Computed values

Q: What does DFT-PBEsol give for Nb$_{3}$VO$_{8}$ (space group Cmmm, no. 65) (under uniaxial strain of -3% in the [010] direction) (remark: not the ground state)?
A: The electronic DOS in a window of about ±0.4 eV centered on the Fermi energy is 0.501 states/eV per atom, the electron spin polarization in an energy window around E$_{F}$ is 28.06 %, the total energy per atom referenced to zero strain is 11.58 meV/atom and the uniaxial stress (tension positive) is -11.21 GPa.

Q: What does DFT-PBE give for half-Heusler YPdBi (space group F-43m) (+3% uniaxial strain along [110])?
A: The total energy per atom referenced to zero strain is 6.444 meV/atom and the uniaxial stress (tension positive) is 2.894 GPa.

Task: estimate the LAK result for cubic strontium manganese trioxide (remark: not the ground state).
Answer: maximum local spin moment 2.799 Bohr magnetons
Experimentally, SrMnO3 (Pm-3m) has an ordered moment of 2.6 μB (cubic, for Mn, 77 K).

Task: estimate the DFT-PBEsol result for Co3NiSi8 (space group Pm-3m).
Answer: formation enthalpy -0.58 eV per atom

Task: estimate the SevenNet-0 (machine-learned potential) result for MgZn$_{5}$Te$_{6}$ (space group R3, no. 146).
Answer: minimum optical phonon frequency ω$_{min}$ at the Γ point (imaginary modes negative) 42.91 cm^-1

Q: What does DFT-PBEsol give for stannite-type Cu$_{2}$ZnSiTe$_{4}$?
A: The calculated E$_{g}$ is 0.20 eV.
Measurements on Cu2ZnSiTe4 (I-42m) find a band gap of 1.47 eV (stannite, 300 K, direct).

Q: What does RPBE give for ordered Na$_{0.5}$Li$_{0.5}$NbO$_{3}$ (space group R3, no. 146)?
A: The effective mass of electrons is 1.44 m_e.

Q: What does DFT-PBE give for ordered Hf$_{0.125}$Zr$_{0.75}$Ti$_{0.125}$N (space group P2/m, no. 10) (+3% [010] uniaxial strain, lateral dimensions fixed)?
A: The electronic DOS in a window of about ±0.4 eV centered on the Fermi energy is 0.356 states/eV per atom.

Q: What does DFT-PBEsol give for TeSiO$_{4}$ (space group Cmmm, no. 65)?
A: The volume per atom is 11.0 Å³/atom.

Task: estimate the DFT-PBE result for ordered Ba$_{0.5}$Sr$_{0.5}$Ti$_{0.5}$Zr$_{0.5}$O$_{3}$ (space group F-43m, no. 216).
Answer: volume per atom 13.7 Å³/atom

Task: estimate the HSE06@PBE result for ordered Sr$_{0.5}$Ba$_{0.5}$ZrO$_{3}$ (space group P4/mmm, no. 123) (shear strain of +6.75% between the [001] and [100] directions).
Answer: calculated smallest direct gap 5.052 eV

Q: What does DFT-PBE give for bcc niobium metal?
A: The electronic DOS in a window of about ±0.2 eV centered on the Fermi energy is 1.542 states/eV per atom and the average v$_{F}$ is 5.521 10⁵ m/s.

Task: estimate the DFT-PBEsol result for YAl$_{2}$N$_{3}$ (space group Immm, no. 71) (remark: without LO-TO splitting).
Answer: highest-frequency Γ mode without LO–TO splitting 652 cm^-1

Task: estimate the DFT-PBEsol result for ordered Hf$_{0.25}$Zr$_{0.75}$O$_{2}$ (space group R-3m, no. 166).
Answer: volume per atom 10.8 Å³/atom

Task: estimate the GFN1-xTB (tight binding) result for ordered W$_{0.5}$Mo$_{0.5}$S$_{2}$ (space group P-6m2, no. 187) (at a pressure of 1 GPa).
Answer: volume per atom 17.0 Å³/atom

Q: What does PET-OMat-S (machine-learned potential) give for ordered MoSi$_{0.5}$Ge$_{1.5}$ (space group Pm, no. 6) ((001) biaxial strain, ε = +1%)?
A: The total energy per atom referenced to zero strain is 2.832 meV/atom and the mean in-plane stress σ$_{∥}$ (positive = tensile) is 2.863 GPa.

Task: estimate the DFT-PBEsol result for GeSi$_{2}$N$_{4}$ (space group Pm, no. 6).
Answer: effective mass of electrons 0.42 m_e

Q: What does SevenNet-l3i5 (machine-learned potential) give for TaWC$_{2}$ (space group P4/mmm, no. 123) ((001) biaxial strain, ε = +2.4%)?
A: The minimum optical phonon frequency ω$_{min}$ at the Γ point (imaginary modes negative) is -172.0 cm^-1.

Task: estimate the DFT-PBE result for K$_{2}$AgLuCl$_{6}$ (space group Fm-3m, no. 225) (at a pressure of 1 GPa).
Answer: calculated E$_{g}$ 3.43 eV

Task: estimate the DFT-PBEsol result for BaCuAs (space group P6$_{3}$/mmc, no. 194) (at a pressure of 1 GPa).
Answer: volume per atom 24.1 Å³/atom

Q: What does PET-OMAD-S (machine-learned potential) give for ScBN$_{2}$ (space group P4/mmm, no. 123)?
A: The Voigt–Reuss–Hill shear modulus is 166.5 GPa, the isotropic Young's modulus in the Voigt–Reuss–Hill (VRH) scheme is 403.5 GPa, the elastic stiffness constant C$_{11}$ is 541.7 GPa, the elastic stiffness constant C$_{12}$ is 20.46 GPa, the elastic stiffness constant C$_{13}$ is 140.1 GPa and the elastic stiffness constant C$_{33}$ is 413.9 GPa.

Q: What does DFT-PBE give for InGaNAs (space group R3m)?
A: The electronic DOS in a window of about ±0.2 eV centered on the Fermi energy is 0.402 states/eV per atom and the average v$_{F}$ is 7.222 10⁵ m/s.

Q: What does DFT-PBEsol give for ordered Sc$_{0.8}$In$_{0.2}$N (space group R-3m, no. 166) (+3% biaxial strain parallel to (0001), zero out-of-plane strain)?
A: The calculated smallest direct gap is 1.504 eV.

Task: estimate the DFT-PBEsol result for moissanite-6H (carborundum) ((0001) biaxial strain, ε = +1%).
Answer: a-axis lattice constant 3.111 Å, unit-cell parameter c 15.08 Å, crystallographic density D$_{x}$ 3.159 g cm⁻³, mean distance to the closest neighbouring atom 1.893 Å, minimum distance from Si to its nearest neighbors 1.891 Å and distance from silicon to the furthest atom in its first coordination sphere 1.902 Å
Experiment gives unstrained SiC (6H, P63mc) a = 3.07 Å (300 K) and a density of 3.21 g/cm³.